orthorhombic Cu2ZnGeSe2S2 (#31)
functional: derived from AMSET without the carriers' screening of phonons (r2SCAN's bands fitted to HSE06's, with spin-orbit coupling), and from the phonons' Boltzmann equation (r2SCAN)
n-type zT_max at 600 K with κ_lat extrapolated from 300 K: 0.136

Sc4Zr3O12 (P-1)
functional: DD-RSH-CAM with spin-orbit coupling
calculated DD-RSH-CAM minimum direct gap minus fundamental gap: 0.06 eV